Simulation summary

- Nb$_{3}$W$_{5}$ [Im-3m, no. 229]: OFR2 density of electronic states g(E) within roughly 0.4 eV on either side of the Fermi level 0.537 states/eV per atom